First-principles data

Ge3Si (P63mc), (10-10) surface, 13.9 Å film, hydrogen-capped; HSE06@PBE; computed smallest direct gap 1.223 eV